DFT results

r2SCAN+rVV10 gives BaSr4In2Bi [I4/mcm] a density of 4.99 g/cm³, an energy above competing phases of 29 meV/atom, a cohesive energy of 2.89 eV/atom and a states at Fermi level of 0.63 per eV per atom.
hybrid DFT (HSE06) predicts that TlLu2AuSe4 [R-3m] has a theoretical band gap of 1.99 eV.
DFT (r2SCAN) predicts that orthorhombic Au4PtMg [Amm2] has a net moment of 0.00 μB per atom.
r2SCAN+rVV10 gives tetragonal CuK2P2O7 [P-42_1m] a net moment of 0.00 μB per atom.